## CoPtIr2Ge2Si6 (Pm, #6)
DFT (LDA) results
computed bandgap: 0.00 eV

## PtCo2Ni2Si10 (R3m, #160), at 3 GPa
hybrid DFT (HSE06) results
computed bandgap: 0.00 eV

## rock-salt ZnS (Fm-3m)
PBEsol+D3(BJ) results
computed bandgap: 0.00 eV
experiment: ZnS (β, zincblende, F-43m): band gap = 3.84 eV

## ordered PbS0.2Se0.8 (Immm, #71)
hybrid DFT (HSE06) results
computed bandgap: 0.79 eV

## Sc2GeN (P6_3/mmc, #194)
DFT (r2SCAN) results
computed bandgap: 0.00 eV

## SrAu2Ga2 (Fddd, #70), at the lattice parameters of SrRh2Ga2
DFT-PBEsol results
computed bandgap: 0.00 eV

## Ag2ScTlS4 (I-4)
hybrid DFT (HSE06) results
computed bandgap: 1.88 eV

## C6H8O2 (C2/c, #15)
TASK results
computed bandgap: 3.21 eV

## Al2TaC2 (Immm, #71)
DFT-PBEsol results
computed bandgap: 0.00 eV

## Ir8Ni3 (C2/m, #12)
rev-vdW-DF2 results
computed bandgap: 0.00 eV

## Re2IrNi3Ga2 (P-4m2, #115), at the lattice parameters of Mn2IrNi3Ga2
DFT (r2SCAN) results
computed bandgap: 0.00 eV

## AgHg2InS4 (Cm)
hybrid DFT (HSE06) results
computed bandgap: 0.70 eV